Y₂RuIr₃Si₄ in P4̄m2, No. 115, Ge_Si (site 2 of 3), on 1 of 16 sublattice sites / rMS-RPBEl / electronic DOS in a window of about ±0.4 eV centered on the Fermi energy: 0.484 states/eV per atom
Ni₇B₃ in P6₃mc, No. 186, neutral B_Ni (site 2 of 3), periodic cell with 40 atoms / HSE06 / electronic DOS in a window of about ±0.4 eV centered on the Fermi energy: 0.350 states/eV per atom
TiTaAl₄ in I4̄m2, No. 119, Sn_Al (next to 8 Al and 4 Ti), on 1 of 16 sublattice sites / r2SCAN / electronic DOS in a window of about ±0.4 eV centered on the Fermi energy: 0.475 states/eV per atom
V₁₃Pd₃ in Amm2, No. 38, neutral Va_V (site 4 of 7), periodic cell with 32 atoms / optB88-vdW / electronic DOS in a window of about ±0.4 eV centered on the Fermi energy: 1.127 states/eV per atom
Nb3Au in Pm-3n / PBEsol / electronic DOS in a window of about ±0.4 eV centered on the Fermi energy: 1.161 states/eV per atom
shandite-type Rh₃In₂S₂ / AM05 / electronic DOS in a window of about ±0.4 eV centered on the Fermi energy: 0.436 states/eV per atom
AsP₃ in R3m, No. 160 / rVV10 / electronic DOS in a window of about ±0.4 eV centered on the Fermi energy: 0.193 states/eV per atom
PtSi₂ in Pnnm, No. 58 / HISS (remark: doubtful: the k-mesh, or the interpolation on it, may be too coarse) / electronic DOS in a window of about ±0.4 eV centered on the Fermi energy: 0.219 states/eV per atom
BaMgAuSi₂ in F222, No. 22 / MS2 / electronic DOS in a window of about ±0.4 eV centered on the Fermi energy: 0.290 states/eV per atom
Ag₂Sn in P6̄2m, No. 189 / r2SCAN / electronic DOS in a window of about ±0.4 eV centered on the Fermi energy: 0.296 states/eV per atom
Ca₃GaO in Pm3̄m, No. 221, In_Ga, on 1 of 8 sublattice sites / LDA / electronic DOS in a window of about ±0.4 eV centered on the Fermi energy: 0.575 states/eV per atom
Ba₃Pb₅ in Cmcm, No. 63, Ag_Pb (11-fold site), on 1 of 20 sublattice sites / LDA / electronic DOS in a window of about ±0.4 eV centered on the Fermi energy: 0.533 states/eV per atom
LaFeCoB₂ in I4̄m2, No. 119, neutral v_La, periodic cell with 25 atoms / AM05 / electronic DOS in a window of about ±0.4 eV centered on the Fermi energy: 0.634 states/eV per atom
La₆RhTe₂ in P31m, No. 157, Hf_La (14-fold site), on 1 of 18 sublattice sites / PBEsol / electronic DOS in a window of about ±0.4 eV centered on the Fermi energy: 0.997 states/eV per atom
Sc₂N in R3̄m, No. 166, neutral v_N (site 1 of 2), periodic cell with 24 atoms / BEEF-vdW / electronic DOS in a window of about ±0.4 eV centered on the Fermi energy: 0.951 states/eV per atom
LaAg₂SnGe in I4mm, No. 107 / PBEsol / electronic DOS in a window of about ±0.4 eV centered on the Fermi energy: 0.279 states/eV per atom
Y₄In₂O in P2₁/m, No. 11, P_O, on 1 of 4 sublattice sites / r2SCAN / electronic DOS in a window of about ±0.4 eV centered on the Fermi energy: 0.604 states/eV per atom
Ag₉AuSn₄ in P1, No. 1, long dopant–dopant distance / PBEsol / electronic DOS in a window of about ±0.4 eV centered on the Fermi energy: 0.305 states/eV per atom / defect–defect interaction energy (negative if attractive): 0.001 eV
NbW₅Mo₂ in I4/mmm, No. 139, Ti_Nb, on 1 of 4 sublattice sites / HSE06 / electronic DOS in a window of about ±0.4 eV centered on the Fermi energy: 0.341 states/eV per atom
Ba3Mg2Al7 in R-3m / HSE06 / electronic DOS in a window of about ±0.4 eV centered on the Fermi energy: 0.395 states/eV per atom
PdAl in P2₁3, No. 198 / MS-B86bl / electronic DOS in a window of about ±0.4 eV centered on the Fermi energy: 0.280 states/eV per atom
CoNiGe₄ in Fmmm, No. 69 / HSE06 / electronic DOS in a window of about ±0.4 eV centered on the Fermi energy: 0.254 states/eV per atom
L12 TiPt₃ in Pm3̄m, No. 221, Sc_Ti, on 1 of 8 sublattice sites / PBEsol (remark: doubtful) / electronic DOS in a window of about ±0.4 eV centered on the Fermi energy: 0.551 states/eV per atom
V2WTa2C5 in R3m, neutral V vacancy (site 2 of 2), 40-atom cell / r2SCAN+rVV10 (remark: doubtful: the cells may differ in a second way, such as a distortion that only some of them made, so their differences needn't come from the stated change) / electronic DOS in a window of about ±0.4 eV centered on the Fermi energy: 0.376 states/eV per atom